First-principles data

* GeTe2 in Fdd2, -3% biaxial strain in the (001) plane: GLLB-SC theoretical band-gap energy 1.18 eV [experiment: GeTe2 (phase not stated): optical gap 0.81 eV (film, annealed at 160 °C, partly crystallised, Tauc plot)]
* epsilon1-Cu3Ge in Pmmn, -1.5% uniaxial strain along [001]: vdW-DF3-opt1 theoretical band-gap energy 0.00 eV
* Cs2KAsF6 in Fm-3m: HSE06 hybrid DFT theoretical band-gap energy 5.98 eV
* PdNiGe in P4/nmm, no. 129, +1.5% [110] uniaxial strain: HSE06 hybrid DFT theoretical band-gap energy 0.00 eV
* Ca3STe2 in P-3m1: GW (G₀W₀@LDA) theoretical band-gap energy 2.66 eV
* MgCa2S3 in Immm, no. 71: HSE06 hybrid DFT theoretical band-gap energy 3.62 eV
* CaAgF4 in I4/mcm: HSE06 hybrid DFT theoretical band-gap energy 0.00 eV
* MgMnPt2 in Pmmm, no. 47, pressurized to 4.5 GPa: DFT (PBEsol) theoretical band-gap energy 0.00 eV
* shirokshinite (KNaMg2Si4O10F2), -1.5% [100] uniaxial strain: HSEsol theoretical band-gap energy 7.19 eV
* In2Al2AsBi3 in P3m1, no. 156: r2SCAN meta-GGA theoretical band-gap energy 0.00 eV
* Sn3S2Se4 in P-3m1, +1.5% biaxial strain in the (0001) plane: DFT-LDA theoretical band-gap energy 0.70 eV
* TaMo4CN4 in P3m1, no. 156: HSE06 hybrid DFT theoretical band-gap energy 0.00 eV